{"formula": "Mg3O2Sc9", "sg": "P-3m1, trigonal", "xc": "r2SCAN", "magnetic moment per atom [μB/atom]": 0.00}
{"formula": "Cr4S8Si", "sg": "F-43m, cubic", "xc": "r2SCAN", "magnetic moment per atom [μB/atom]": 0.00}
{"formula": "Ru4Sb12Sr", "sg": "Im-3, cubic", "xc": "r2SCAN", "magnetic moment per atom [μB/atom]": 0.00}
{"formula": "CaCrMg14O16", "sg": "Pmmm, orthorhombic", "xc": "HSE06", "remark": "the magnetic order is undecided", "magnetic moment per atom [μB/atom]": 0.12}
{"formula": "full-Heusler GeMnRu2", "xc": "r2SCAN", "magnetic moment per atom [μB/atom]": 0.00}
{"formula": "Hf4Al3", "sg": "P6/mmm", "xc": "r²SCAN+rVV10", "magnetic moment per atom [μB/atom]": 0.00}
{"formula": "Ba7SnTa32O88", "sg": "P312", "xc": "r2SCAN", "magnetic moment per atom [μB/atom]": 0.00}
{"formula": "antiperovskite AlCe3N", "xc": "r2SCAN", "remark": "the magnetic order is undecided", "magnetic moment per atom [μB/atom]": 0.00}
{"formula": "GaPt3", "sg": "P4/mbm, tetragonal", "xc": "r2SCAN", "magnetic moment per atom [μB/atom]": 0.00}
{"formula": "Zr18B", "sg": "R-3m", "xc": "r2SCAN", "magnetic moment per atom [μB/atom]": 0.00}
{"formula": "half-Heusler RhSnTi", "xc": "r2SCAN", "magnetic moment per atom [μB/atom]": 0.33}
{"formula": "Ce2Nd2O7", "sg": "Fd-3m, cubic", "xc": "r2SCAN", "remark": "4f moments left out", "magnetic moment per atom [μB/atom]": 0.00}
{"formula": "Pd4GeAs", "sg": "Pnma", "xc": "r2SCAN", "magnetic moment per atom [μB/atom]": 0.00}
{"formula": "Bi2O6W", "sg": "Aea2, orthorhombic", "xc": "r2SCAN", "magnetic moment per atom [μB/atom]": 0.00}
{"formula": "Ge2Se5Sr2", "sg": "P21/c, monoclinic", "xc": "r2SCAN", "magnetic moment per atom [μB/atom]": 0.00}
{"formula": "Sr2BN2F", "sg": "Pnma", "xc": "HSE06", "magnetic moment per atom [μB/atom]": 0.00}